According to r²SCAN+rVV10, monoclinic BeP2 (beryllium diphosphide) (#15) has a volume of 15.7 Å³ per atom. According to r2SCAN meta-GGA, Mn2Fe5O2N6 (R3m) has a net magnetic moment of 0.00 μB per atom. According to r²SCAN+rVV10, orthorhombic AsInRbTe (#63) has a density of 4.46 g/cm³, an energy above competing phases of 126 meV/atom and a cohesive energy of 2.88 eV/atom. According to r²SCAN+rVV10, the (1 0 1) face of orthorhombic PdAs2 (palladium diarsenide) (#58) has a surface energy of 0.95 J/m².